Calculated properties

Calculations on ilmenite-type ZnSiO3 (R-3) with PBEsol yield a ΔEf of -2.26 eV/atom. Measurements on ZnSiO3 (phase not stated) find a formation enthalpy of -1260 kJ/mol (298 K).

With PBEsol, we obtain for CuMgS2 (P-4m2) an electronic density of states near the Fermi level (within about 0.2 eV) of 0.801 states/eV per atom and an average electron speed at the Fermi level of 2.547 10⁵ m/s.

Calculations on Ba1 Pb1 S4 Sn2 (No. 12) with r2SCAN yield a theoretical minimum direct band gap of 1.110 eV.

Calculations on a free-standing 2D crystal of Cd1 O2 Pb1 (+2% biaxial strain in its plane) with MS2 yield a hole effective mass (harmonic mean over directions) of 0.529 m_0.

Calculations on Ge2 Se1 Sn1 Te2 (No. 156) (+3.6% shear strain between [0001] and [1-100]) with PET-OMat-S (machine-learned potential) yield an E_strain of 2.368 meV atom⁻¹ and a shear stress σs of 0.715 GPa.

Calculations on As2 Ga1 In1 (No. 156) (-1.5% biaxial strain in the (11-20) plane) with PBE yield an out-of-plane strain ε⊥ for the (11-20) orientation of 1.102 %.

Calculations on TaAs (tantalum arsenide) (No. 187) with LDA yield a theoretical band gap of 0.00 eV.

With SevenNet-0 (machine-learned potential), we obtain for Cd1 Ge1 Mg1 (No. 119) (remark: doubtful: it relaxed to a cell whose proportions differ from the given one's by over 8%) a lowest optical-branch frequency at the BZ center (negative for an imaginary mode) of 53.47 1/cm.

Calculations on Al4 S1 Se2 Te1 (No. 156) (on the lattice of Ga4TeSe2S) with PBE+D3(BJ) yield a lowest optical-branch frequency at the BZ center (negative for an imaginary mode) of 28.12 1/cm.

With PBE, we obtain for Au5 Sn1 (No. 155) an electronic density of states near the Fermi level (within about 0.2 eV) of 0.270 states/eV per atom.

With revPBE, we obtain for Al1 Ga1 N2 (No. 156) (P3m1 order with 33% unlike pairs) a ΔEf of -0.73 eV/atom.

Calculations on C1 Ge7 Si8 (No. 5) (+1.5% biaxial strain in the (001) plane) with r2SCAN yield a theoretical band gap of 0.49 eV.

With PET-MAD-S 1.6 (machine-learned potential), we obtain for fluorite-type lanthanum dihydride (No. 225) (remark: without LO-TO splitting) a highest-frequency Γ mode without LO–TO splitting of 932 1/cm.

Calculations on Al1 In1 O3 (No. 167) with PBEsol yield a ΔEf of -2.33 eV/atom.

With GFN1-xTB (tight binding), we obtain for Hf1 N8 Si5 (No. 166) (remark: doubtful) an electron band mass of 2.84 m_0.

With PBE, we obtain for Hf3 O8 Ti1 (No. 21) a maximum first-shell bond length around titanium of 2.045 angstrom.

With PBE, we obtain for Ga1 Mn3 (No. 11) (+1% biaxial strain in the (010) plane) (remark: doubtful: the run may have ended in a false, metastable or unconverged electronic or spin state) a magnetic moment of 0.00 μB/atom. In experiments on unstrained Ga1 Mn3 (D0_22, I4/mmm), the saturation moment per atom is 0.1 μB.

Calculations on Cu1 Fe1 Mg1 Mo1 (No. 99) with PET-OMat-S (machine-learned potential) yield an elastic stiffness coefficient c44 of 90.72 GPa, an isotropic Poisson ratio (VRH) of 0.318, a polycrystalline longitudinal elastic wave velocity vl of 5.222 km s⁻¹, a polycrystalline shear wave velocity of 2.699 km s⁻¹ and a Debye temperature from elastic constants of 369.8 K.

Calculations on Al1 Ga1 O6 Sc2 (No. 187) (-3% biaxial strain in the (0001) plane) with SevenNet-l3i5 (machine-learned potential) yield a mean atomic volume of 10.6 Å³ per atom.

Calculations on Ga2 N1 P1 (No. 46) (Ima2 order) with LDA yield an energy relative to the ordered P-4m2 structure of 18.32 meV atom⁻¹.

Calculations on Fe3Al (triiron aluminide) (No. 225) with PBE yield an electronic density of states near the Fermi level (within about 0.2 eV) of 0.889 states/eV per atom, an average electron speed at the Fermi level of 2.529 10⁵ m/s, a spin polarization P close to the Fermi level of -50.56 % and a largest local magnetic moment (spin contribution) of 2.369 μ_B. When it is measured, the ordered moment is 2.16 μB (DO3, for Fe, 298 K, Fe_II site (8 Fe neighbours), spin moment, neutron diffraction).

Calculations on W2S3Se (Pmc21) with PBE+D3(BJ) yield a density ρ of 8.339 g cm⁻³, an average nearest-neighbor distance of 2.427 angstrom, an a-axis length of 3.183 angstrom, a lattice parameter b of 5.508 angstrom and a c-axis lattice parameter of 12.33 angstrom.

Calculations on B1 Hf2 O1 (No. 166) with PBEsol yield a density ρ of 12.53 g cm⁻³, an average nearest-neighbor distance of 2.320 angstrom, an a-axis length of 3.315 angstrom, a c-axis lattice parameter of 16.03 angstrom and an average nearest-neighbor distance at the 6-coordinate B site of 2.306 angstrom.

With PBE, we obtain for Bi1 Hf2 K1 O6 (No. 38) (at 15 GPa) (remark: doubtful) an electron band mass of 0.99 m_0.